Calculations on hexagonal intermetallic Sc₂Os₃Ga (P6₃/mmc) with DFT (r2SCAN) yield a density of 12.25 g/cm³, an energy above competing phases of 74 meV/atom, a cohesive energy of 6.26 eV/atom and a states at Fermi level of 1.03 per eV per atom.